Computed values

clean (110) surface of molybdenum, surface Mo atom (bonded to H and 10 Mo, and to C of the adsorbate; level with the adsorbate-free surface's top heavy atom; one of 2 alike) beside reacted NiCp2 (split into C10H9Ni (on Mo) and H (on Mo)), adsorbate coverage of 0.89 per nm² by r2SCAN on r2SCAN+rVV10 geometries (remark: other products may be lower) -> ground-state Bader charge of Mo 0.13 e, Bader atomic charge q(Mo) in the core-hole final state, hole charge counted -0.33 e, CLS_max − CLS_min for Mo 3d5/2 over like atoms (initial state) 0.12 eV